First-principles data

Within spin-polarised G0W0 from HSE06 (with PBEsol+U's spin-orbit coupling added), orthorhombic CaVO3 is found to have a conduction-band-edge exchange splitting ΔE_ex (G₀W₀/HSE06 + SOC) of 0.00 eV, a HSE06+G0W0 band gap with spin-orbit coupling of 1.70 eV and an energy of the lowest unoccupied d state above the CBM (G0W0 on HSE06, with SOC) of 0.00 eV.